First-principles data

| compound | space group | system | theory | remark | result |
|---|---|---|---|---|---|
| HgSiSe3 | No. 20 | - | r2SCAN | - | magnetic moment per atom 0.00 μ_B/atom |
| beta-FeP4 | C2/c | (130) surface, no spin | r2SCAN | may be polar | surface energy γ 1.42 J/m^2 |
| Cu2ZnGeTeS3 | Cm | - | HSE06 | - | V/N 20.8 Å³/atom |
| Sc7B8O3 | No. 164 | (01-16) surface | r2SCAN | - | electron work function 3.16 eV |
| CuPbTlSiO4 | No. 14 | - | r²SCAN+U | - | signed distance to the hull of all other phases (positive above) 45 meV atom⁻¹ |
| Bi2Ti2O7 | Fd-3m | - | r2SCAN | - | formation energy -2.38 eV per atom |
| GaSiPN4 | No. 146 | (10-11) surface | r2SCAN | may be polar | surface energy γ 2.61 J/m^2 |
| Ga4SiAs4 | No. 157 | (2-1-14) surface | r2SCAN | - | surface energy γ 0.80 J/m^2 |